DFT results

Task: estimate the r2SCAN, from the Fermi surface result for W3Sm2Si4 (P21/c, no. 14).
Answer: mean plasma energy ħω_p 2.15 eV

Task: estimate the r2SCAN, from the Fermi surface result for GaNi6Si (P4/mmm, no. 123).
Answer: mean plasma energy ħω_p 2.65 eV